formula	symmetry	system	observed	theory	remark	result
AgSbTeO6	#163	(0001) face	-	r2SCAN	-	surface energy γ 0.35 J m⁻²
yttrium borate	#62	-	-	HSE06	-	calculated smallest direct gap 6.67 eV
Nb4Mn6BeZn	#164	(0001) face	-	r2SCAN	-	surface energy γ 2.55 J m⁻²
vanadium monoxide	#63	-	VO (Fm-3m): formation enthalpy = -418 kJ/mol (298 K)	r2SCAN+U	-	enthalpy of formation -2.09 eV per atom
NaSiB3	R-3m	-	-	r2SCAN	-	mean atomic volume 11.8 Å^3/atom
Ni6V2O11	#147	-	-	r2SCAN+U	-	magnetic moment 0.00 μ_B/atom
defect chalcopyrite zinc aluminum selenide	-	(101) face	-	r2SCAN	may be polar	surface energy γ 0.53 J m⁻²
ScRhIr5SnB	#44	-	-	HSE06	-	calculated E_gap 0.00 eV
SrZr2NbN5	#62	-	-	r2SCAN	-	enthalpy of formation -1.56 eV per atom
La2ScNiPt2C4	#25	-	-	r2SCAN	-	enthalpy of formation -0.53 eV per atom
MgW9O24	R3	-	-	r2SCAN+U	the magnetic order is undecided	magnetic moment 0.06 μ_B/atom
Y2Rh3AuHg2	#65	-	-	r2SCAN+rVV10	-	enthalpy of formation -0.62 eV per atom
Ti17CrAl6	#38	double counting: fixed, bands: pbesol, kelvin: 600	-	PBEsol+DMFT at 600 K with a fixed double counting	-	magnetic-ion contribution to the states at the poorer edge of the DMFT gap (0 if there is no gap or a wide band sets it) 0.00 %
FeAl2Ge	#11	-	-	r2SCAN	-	maximum local moment m_max 1.44 μB; saturation magnetic polarisation J_s 0.00 T; absolute value of the spin polarization at E_F 0.00 %; E(lowest non-FM order) − E(FM) -25 meV per magnetic atom
β-vanadium pentoxide	#11	-	V2O5 (Pmmn): formation enthalpy = -373 kcal/mol (298 K)	r2SCAN+U+rVV10	-	enthalpy of formation -2.26 eV per atom
Th5FePd14	#12	(001) face	-	r2SCAN	-	WF 3.97 eV